Compound	Space group	Case	Theory	Result
ordered Si₀.₅Ge₀.₅	Pmma	at 1 GPa	DFT-r2SCAN	maximum first-shell bond length around germanium 2.429 angstrom; ΔV/V -1.143 %
Si₂Ge₃C	Imm2	+1% biaxial strain in the (001) plane	DFT-r2SCAN	maximum first-shell bond length around germanium 2.406 angstrom; lattice strain perpendicular to the (001) planes -0.708 %
ordered Cs₂Si₀.₅Ge₀.₅S₃	Cm	at 8 GPa	DFT-HSE06	maximum first-shell bond length around germanium 2.264 angstrom; ΔV/V -24.90 %
Pt6SiGe3	C2/m	+0.8% uniaxial strain along [100]	DFT-r2SCAN	maximum first-shell bond length around germanium 2.619 angstrom; average transverse strain -0.310 %
SnGe5Si2	Cmm2	+4.5% biaxial strain in the (001) plane	DFT-r2SCAN	maximum first-shell bond length around germanium 2.626 angstrom; lattice strain perpendicular to the (001) planes -3.356 %
V5Ge	Cmmm	at 5 GPa	DFT-r2SCAN	maximum first-shell bond length around germanium 3.113 angstrom; ΔV/V -2.407 %
Cu₂Pd₃Ge	Cmmm	-1% uniaxial strain along [010]	DFT-r2SCAN	maximum first-shell bond length around germanium 2.863 angstrom; average transverse strain 0.402 %
SnGe3Si6	Imm2	-	DFT-r2SCAN	maximum first-shell bond length around germanium 2.579 angstrom